Computed values

Within CCSD(T)//ωB97X-D3(BJ), the dissociative attachment process e + TaCl2 → Cl + TaCl⁻ in the gas phase (remark: not checked against measurements; includes a large, rough spin-orbit shift; a ground state's spin is unsure) is found to have a reaction threshold energy from thermochemistry at 0 K of 3.86 eV.